{"compound": "V5B2Si", "space_group": "I4/mcm", "system": "+2.4% uniaxial strain along [100], other dimensions held", "method": "optB88-vdW", "average DOS within approximately ±0.4 eV of the Fermi level [states/eV per atom]": 0.519}
{"compound": "Zr8CN7", "space_group": "C2/m", "system": "uniaxial strain ∥ [100]: +2.4%", "method": "optB88-vdW", "average DOS within approximately ±0.4 eV of the Fermi level [states/eV per atom]": 0.309}
{"compound": "PbMoCSn", "space_group": "P3m1", "method": "LDA", "average DOS within approximately ±0.4 eV of the Fermi level [states/eV per atom]": 0.756}
{"compound": "PdLiPt3", "space_group": "P2/m", "method": "LDA", "average DOS within approximately ±0.4 eV of the Fermi level [states/eV per atom]": 0.827}
{"compound": "Zr2Ba3S4Te3", "space_group": "I4mm", "method": "RPBE", "average DOS within approximately ±0.4 eV of the Fermi level [states/eV per atom]": 0.166}
{"compound": "NbHf3S8", "space_group": "P2/m", "system": "uniaxial strain ∥ [010]: +3%", "method": "r²SCAN+D3(BJ)", "remark": "doubtful", "average DOS within approximately ±0.4 eV of the Fermi level [states/eV per atom]": 0.256}
{"compound": "CdSnO2", "space_group": "P4mm", "method": "r2SCAN", "average DOS within approximately ±0.4 eV of the Fermi level [states/eV per atom]": 0.291}
{"compound": "TaWS2Se2", "space_group": "P3m1", "system": "cell parameters taken from WVS2Se2", "method": "optB88-vdW", "average DOS within approximately ±0.4 eV of the Fermi level [states/eV per atom]": 0.351}